{"formula": "SiH2Cl2* dissociation into SiHCl2* and H* on Si-terminated TaSi2(10-12) with 7.9 preadsorbed Br atoms per nm²", "case": "cell cross-section 1.53 nm^2", "xc": "rev-vdW-DF2", "remark": "this method missed its lab check on clean surfaces' barriers; the surface itself rearranges; an adsorbed state may be short-lived; it may split as it lands; the layer has a lower arrangement that the search missed; the layer rearranges into a higher form than its reference, and a lower one may exist; may include a further rebuilding of the surface; the barrier may be far too high, as the top wasn't joined to the reactant; no saddle, as the path falls straight to the products", "forward barrier on the proposed reaction coordinate, measured from the adsorbed reactant [eV]": 1.54}
{"formula": "the reaction MoO2I2* → MoO2I* + I* on Mo(110) precovered with 3.6 C2H5 per nm²", "case": "1.12 nm² cell", "xc": "RPBE//rev-vdW-DF2", "remark": "the layer rearranges into a higher form than its reference, and a lower one may exist; no saddle, as the path falls straight to the products; the top lies below the separated reactants or products", "forward barrier on the proposed reaction coordinate, measured from the adsorbed reactant [eV]": -0.17, "maximum energy along the proposed reaction path, relative to the gas-phase reactant [eV]": -2.72}
{"formula": "the reaction Sc(cyclo[CCHCHCHCH])(Cp)* → Sc(Cp)* + cyclo[CCHCHCHCH]* on Sc/Si-terminated ScSi(010) (axes c < a < b)", "xc": "RPBE//rev-vdW-DF2", "remark": "a much lower path may exist; no saddle, and the path may rise further", "forward barrier on the proposed reaction coordinate, measured from the adsorbed reactant [eV]": 2.28}
{"formula": "Al–EtCp bond cleavage in Al(N(CH3)2)(EtCp)*, giving Al(N(CH3)2)* and EtCp*, on Al/Ru-terminated RuAl(110)", "xc": "rev-vdW-DF2", "remark": "this method missed its lab check; an adsorbate's ring lies on the surface, and has nearly left its metal; the barrier may be far too high, as the top wasn't joined to the reactant; no saddle, as the path falls straight to the products", "forward barrier on the proposed reaction coordinate, measured from the adsorbed reactant [eV]": 0.29}
{"formula": "reaction SiH3N(CH3)2* → N(CH3)2* + SiH3* on Si-terminated NbSi2(10-12) precovered with 3.9 N(CH3)2 per nm²", "case": "cell cross-section 1.53 nm^2", "xc": "r2SCAN+rVV10//rev-vdW-DF2", "remark": "the same calculation in rev-vdW-DF2 missed its lab check on clean surfaces' barriers; an adsorbed state may be short-lived; the layer rearranges into a higher form than its reference, and a lower one may exist; the barrier may be far too high, as the top wasn't joined to the reactant; a lower path, on which other bonds change too, may exist; no saddle, as the path falls straight to the products", "forward barrier on the proposed reaction coordinate, measured from the adsorbed reactant [eV]": 0.91}
{"formula": "Hf(NH2)F3* → Hf(HF)(NH)F2* on Hf/N-terminated HfN(100)", "xc": "optB88-vdW//rev-vdW-DF2", "remark": "the same calculation in rev-vdW-DF2 missed its lab check; probably too high; no saddle, and the path may rise further", "forward barrier on the proposed reaction coordinate, measured from the adsorbed reactant [eV]": 3.01}
{"formula": "the reaction Co(CO)3(NO)* → Co(CO)2(NO)* + CO* on Co(0001)", "xc": "optB88-vdW//rev-vdW-DF2", "remark": "the same calculation in rev-vdW-DF2 missed its lab check; a ligand is bound by another atom than usual; the barrier may be far too high, as the top wasn't joined to the reactant; it probably has a faster way to split; no saddle, as the path falls straight to the products", "forward barrier on the proposed reaction coordinate, measured from the adsorbed reactant [eV]": 0.32}
{"formula": "*RhCl(PF3)2 → *Rh(PF3)2 + *Cl on C2H5*-precovered Rh(111), 5.1 C2H5* nm⁻²", "case": "cell cross-section 1.57 nm^2", "xc": "r2SCAN+rVV10//rev-vdW-DF2", "remark": "the same calculation in rev-vdW-DF2 missed its lab check on clean surfaces' barriers; the barrier may be too high, as the path starts above the reactants' lowest state; no saddle was found on the path; the slab's lower magnetic state isn't used", "forward barrier on the proposed reaction coordinate, measured from the adsorbed reactant [eV]": 0.28, "maximum energy along the proposed reaction path, relative to the gas-phase reactant [eV]": -1.96, "shift in the gas-referenced energy maximum of the proposed path relative to the clean surface [eV]": 1.71}
{"formula": "dissociation of adsorbed Ir(CH2CHCH2)(CO)3 to adsorbed Ir(CO)3 and CH2CHCH2 on the Ir(111) surface with NH preadsorbed at a coverage of 5.6 nm⁻²", "case": "cell cross-section 1.61 nm^2", "xc": "RPBE//rev-vdW-DF2", "remark": "a bond is so stretched that an adsorbate may be little more than its pieces; a ligand is bound by another atom than usual; the layer rearranges into a higher form than its reference, and a lower one may exist; an adsorbed state may be short-lived; the layer has a lower arrangement that the search missed; the barrier may be far too high, as the path may not begin at the reactant's lowest pose; the search may have missed a lower arrangement of the layer; the barrier may be far too high, as the top wasn't joined to the reactant; no saddle, as the path falls straight to the products", "forward barrier on the proposed reaction coordinate, measured from the adsorbed reactant [eV]": 1.11}
{"formula": "the reaction MoF2* → MoF* + F* on Si-terminated Mo5Si3(110)", "xc": "RPBE//rev-vdW-DF2", "remark": "no saddle, as the path falls straight to the products", "forward barrier on the proposed reaction coordinate, measured from the adsorbed reactant [eV]": 0.03}
{"formula": "reaction Ti(CH3NCH2)(N(CH3)2)3* → Ti(N(CH3)2)3* + CH3NCH2* on Si/Ti-terminated Ti5Si3(0001)", "xc": "r2SCAN+rVV10//rev-vdW-DF2", "remark": "the same calculation in rev-vdW-DF2 missed its lab check; run without spin, with rev-vdW-DF2's change with spin added; the program warned about an electronic state; no saddle, as the path falls straight to the products", "forward barrier on the proposed reaction coordinate, measured from the adsorbed reactant [eV]": 0.09}
{"formula": "the reaction Al(CH3CH(CH2)CH3)2Cl* → Al(CH3CH(CH2)CH3)Cl* + CH3CH(CH2)CH3* on Al-terminated D023-ZrAl3(110)", "xc": "rev-vdW-DF2", "remark": "this method missed its lab check; no saddle, as the path falls straight to the products; the top lies below the separated reactants or products", "forward barrier on the proposed reaction coordinate, measured from the adsorbed reactant [eV]": -0.06, "maximum energy along the proposed reaction path, relative to the gas-phase reactant [eV]": -1.71}
{"formula": "RhCl(CO)2(ad) → Rh(CO)2(ad) + Cl(ad) on Al/Rh-terminated RhAl(110) precovered with CH3 at 5.9 × 10¹⁴ cm⁻²", "case": "cell cross-section 1.01 nm^2", "xc": "rev-vdW-DF2", "remark": "this method missed its lab check on clean surfaces' barriers; it may split as it lands; no saddle, as the path falls straight to the products; the top lies below the separated reactants or products", "forward barrier on the proposed reaction coordinate, measured from the adsorbed reactant [eV]": -0.09}
{"formula": "IrCl3* → IrCl2* + Cl* elementary reaction on Si-terminated IrSi ((011) facet, axes b < a < c) with an H precoverage of 12.7 per nm²", "case": "cell cross-section 1.57 nm^2", "xc": "r2SCAN+rVV10//rev-vdW-DF2", "remark": "the same calculation in rev-vdW-DF2 missed its lab check on clean surfaces' barriers; it may split as it lands; the barrier may be too high, as the path starts above the reactants' lowest state; no saddle, and the path may rise further", "forward barrier on the proposed reaction coordinate, measured from the adsorbed reactant [eV]": 1.00}
{"formula": "reaction Ru(cod)(CO)3* → Ru(cod)(CO)2* + CO* on Ru(0001) precovered with 1.3 cod per nm²", "case": "1.59 nm² cell, cod: 1,5-cyclooctadiene", "xc": "optB88-vdW//rev-vdW-DF2", "remark": "the same calculation in rev-vdW-DF2 missed its lab check on clean surfaces' barriers; an adsorbed state may be short-lived; no saddle, as the path falls straight to the products; the top lies below the separated reactants or products", "forward barrier on the proposed reaction coordinate, measured from the adsorbed reactant [eV]": -0.05}
{"formula": "SiH2F2* → SiH2F* + F* on Si-terminated HfSi(210) (b < c < a)", "xc": "RPBE//rev-vdW-DF2", "remark": "no saddle, as the path falls straight to the products", "forward barrier on the proposed reaction coordinate, measured from the adsorbed reactant [eV]": 0.36, "maximum energy along the proposed reaction path, relative to the gas-phase reactant [eV]": -0.33}
{"formula": "reaction Pt(CH3)2(CO)2* → Pt(CH3)2(CO)* + CO* on Si-terminated PtSi(011) (axes b < a < c) precovered with 5.7 I per nm²", "case": "cell cross-section 1.58 nm^2", "xc": "RPBE//rev-vdW-DF2", "remark": "the surface itself rearranges; the barrier may be too high, as the path starts above the reactants' lowest state; no saddle was found on the path; the reactant is unbound in this method, so this means little", "forward barrier on the proposed reaction coordinate, measured from the adsorbed reactant [eV]": 1.16}
{"formula": "Cu(CH3C(O)CHC(CH2)O)* → Cu* + CH3C(O)CHC(CH2)O* on the Al/Cu-terminated θ-CuAl2(101) surface", "xc": "r2SCAN+rVV10//rev-vdW-DF2", "remark": "the same calculation in rev-vdW-DF2 missed its lab check; no saddle, as the path falls straight to the products; the top lies below the separated reactants or products", "forward barrier on the proposed reaction coordinate, measured from the adsorbed reactant [eV]": -0.02}
{"formula": "reaction Al(EtCp)I* → AlI* + (EtCp)* on Al-terminated Ni2Al3(10-11)", "xc": "r2SCAN+rVV10//rev-vdW-DF2", "remark": "the same calculation in rev-vdW-DF2 missed its lab check; no saddle, as the path falls straight to the products", "forward barrier on the proposed reaction coordinate, measured from the adsorbed reactant [eV]": 0.13}
{"formula": "surface reaction Al(CH3CH(CH2)CH3)(C5H5)(ad) → Al(CH3CH(CH2)CH3)(ad) + C5H5(ad) on Al-terminated NiAl (100)", "xc": "RPBE//rev-vdW-DF2", "remark": "an adsorbate's ring lies on the surface, and has nearly left its metal; no saddle, as the path falls straight to the products", "forward barrier on the proposed reaction coordinate, measured from the adsorbed reactant [eV]": 0.13}
{"formula": "Al(CH3)3* → Al(CH3)2* + CH3* over IrAl(110) terminated by Al and Ir, CH3 precoverage 7.8 nm⁻²", "case": "cell cross-section 1.02 nm^2", "xc": "r2SCAN+rVV10//rev-vdW-DF2", "remark": "the same calculation in rev-vdW-DF2 missed its lab check on clean surfaces' barriers; an adsorbed state may be short-lived; the surface itself rearranges; the layer rearranges into a higher form than its reference, and a lower one may exist; getting through the layer probably has a higher barrier; no saddle was found on the path", "forward barrier on the proposed reaction coordinate, measured from the adsorbed reactant [eV]": 1.51, "ΔE from the separately adsorbed products to the top of the proposed path [eV]": 0.91}
{"formula": "reaction Ti(N(CH3)2)3(Cp)* → Ti(CH3NCH2)(N(CH3)2)2(Cp)* + H* on Si-terminated C54-TiSi2(111) precovered with 13.2 H per nm²", "case": "cell cross-section 1.82 nm^2", "xc": "rev-vdW-DF2", "remark": "this method missed its lab check on clean surfaces' barriers; the surface itself rearranges; the layer rearranges into a lower form than its reference; the layer has a lower arrangement that the search missed; counts from the reactant's rearranged layer; the top may be too high, as its layer is in a higher form than the reactant's; the search may have missed a lower arrangement of the layer; may include a further rebuilding of the surface; no saddle, and the path may rise further", "forward barrier on the proposed reaction coordinate, measured from the adsorbed reactant [eV]": 1.12}
{"formula": "Mo(NH3)I3_ads → MoI3_ads + NH3_ads on Mo2N(001) (β phase, Mo/N surface termination)", "xc": "optB88-vdW//rev-vdW-DF2", "remark": "the same calculation in rev-vdW-DF2 missed its lab check; close to its periodic image, so may depend on the cell's size; no saddle, as the path falls straight to the products; further bonds break past the saddle", "forward barrier on the proposed reaction coordinate, measured from the adsorbed reactant [eV]": 0.31}
{"formula": "surface reaction Zn(C2H5)2_ads → Zn(C2H5)_ads + C2H5_ads over Ni(111)", "xc": "RPBE//rev-vdW-DF2", "remark": "it probably has a faster way to split; no saddle, as the path falls straight to the products; the reactant is unbound in this method, so this means little", "forward barrier on the proposed reaction coordinate, measured from the adsorbed reactant [eV]": 0.15}
{"formula": "Ni(CH2CHCH2)2* → Ni(CH2CHCH2)* + CH2CHCH2* on N(CH3)2-precovered (2.6 nm⁻²) Ni/Si-terminated NiSi(111)", "case": "cell cross-section 1.16 nm^2", "xc": "rev-vdW-DF2", "remark": "this method missed its lab check on clean surfaces' barriers; the layer rearranges into a higher form than its reference, and a lower one may exist; no saddle was found on the path", "forward barrier on the proposed reaction coordinate, measured from the adsorbed reactant [eV]": 0.36}
{"formula": "Si3H8* → SiH3SiH2* + SiH3* on O-precovered, Si-terminated Mo3Si(110) (17.0 O/nm²)", "case": "cell cross-section 1.35 nm^2", "xc": "r2SCAN+rVV10//rev-vdW-DF2", "remark": "the same calculation in rev-vdW-DF2 missed its lab check on clean surfaces' barriers; the surface itself rearranges; the layer rearranges into a lower form than its reference; an adsorbed state may be short-lived; it may split as it lands; the layer has a lower arrangement that the search missed; the program warned about an electronic state; counts from the reactant's rearranged layer; the top may be too high, as its layer is in a higher form than the reactant's; the search may have missed a lower arrangement of the layer; may include a further rebuilding of the surface; no saddle, and the path may rise further", "forward barrier on the proposed reaction coordinate, measured from the adsorbed reactant [eV]": 3.16}
{"formula": "reaction Al(CH3CH(CH2)CH3)2(Me-amd)* → Al(CH3CH(CH2)CH3)2* + Me-amd* on Al/Cu-terminated η2-CuAl(001) (axes b < c < a)", "case": "Me-amd: N,N'-dimethylacetamidinate", "xc": "r2SCAN+rVV10//rev-vdW-DF2", "remark": "the same calculation in rev-vdW-DF2 missed its lab check; no saddle, as the path falls straight to the products; the top lies below the separated reactants or products", "forward barrier on the proposed reaction coordinate, measured from the adsorbed reactant [eV]": -0.08, "maximum energy along the proposed reaction path, relative to the gas-phase reactant [eV]": -2.17}
{"formula": "elementary step SiH2I2* → SiHI2* + H* on the Cl-precovered (8.8 per nm²) Si-terminated RhSi(011) surface of MnP type, axes b < a < c", "case": "cell cross-section 1.58 nm^2", "xc": "r2SCAN+rVV10//rev-vdW-DF2", "remark": "the same calculation in rev-vdW-DF2 missed its lab check on clean surfaces' barriers; no saddle, and the path may rise further", "forward barrier on the proposed reaction coordinate, measured from the adsorbed reactant [eV]": 0.58, "ΔE from the separately adsorbed products to the top of the proposed path [eV]": 1.58}